r²SCAN gives orthorhombic Na5MoO4N (Cmcm) a formation energy of -1.65 eV per atom.

r2SCAN+U+rVV10 predicts that K3Mn2InCl9 (P-3m1) has a formation energy of -1.75 eV per atom.

r²SCAN predicts that Zr3Pt12Ga (P4/mmm) has a formation energy of -0.96 eV per atom.

r2SCAN+U predicts that tetragonal SrCu2(BO3)2 (I4/mcm) has a formation energy of -2.19 eV per atom.

r2SCAN+U predicts that monoclinic Li2CuCoF6 (P21/c) has a formation energy of -2.50 eV per atom.

r²SCAN predicts that orthorhombic Ti9Nb4Al11 (Cmmm) has a formation energy of -0.36 eV per atom.

r²SCAN predicts that monoclinic V2Mo8Al (C2/m) has a formation energy of -0.10 eV per atom.

r²SCAN gives orthorhombic Ti4CoN2 (Cmcm) a formation energy of -1.29 eV per atom.